We ran r2SCAN on Bi2O2(SO4) (space group P21/c) and found that its ρ is 6.37 g/cm³, its formation energy ΔE_cp relative to the most competing phases is 44 meV atom⁻¹ and its cohesive energy is 4.16 eV per atom.
We ran r2SCAN on Th4Ge3Sb (space group Cmmm) and found that its mean formation energy of a set of vacancies is 2.94 eV.
When a LaRuSi3(110) slab (space group No. 107) is calculated with r2SCAN, the work function Φ is 4.19 eV.
We ran r2SCAN on the neutral N vacancy in TaMoN (space group No. 129) (N-rich) and found that its energy of formation is 3.36 eV.
When Ti3Mn2Hg (space group No. 123) is calculated with r2SCAN, the compression modulus is 90 GPa.
When an As-on-N substitution in aluminium nitride is calculated with the study of a defect (r2SCAN, against HSE06's band edges), the defect formation energy E_f (E_F at midgap, most favorable chemical potentials) is 3.72 eV.
When Ag2Br3 (space group No. 167) is calculated with r2SCAN, the V/N is 26.5 Å^3/atom.
When a Ba8Sr7Bi8MgIn8O48(2-10) slab (space group No. 1) is calculated with r2SCAN (remark: may be polar), the E_surf is 1.14 J/m2.
When Li3Hg3Sn (space group No. 65) is calculated with r2SCAN+rVV10, the magnetic moment is 0.00 Bohr magnetons per atom.
We ran r2SCAN on a PbCu2HgSeS3(010) slab (space group No. 8) and found that its E_surf is 0.28 J/m2.
When SnTe7S16 (space group No. 166) is calculated with HSE06+D3, the V/N is 23.3 Å^3/atom.
When the F interstitial in MgZnSn2As4 (space group No. 82) is calculated with the study of a defect (r2SCAN+rVV10, against HSE06's band edges), the defect formation energy E_f (E_F at midgap, most favorable chemical potentials) is 2.09 eV and the formation energy of the interstitial with the Fermi level at midgap, referenced to the pure element is -3.02 eV.